DFT (PBEsol) predicts that BaSrSnTiO6 in Pmmm has a longest Sr bond length in the first coordination shell of 2.846 Å.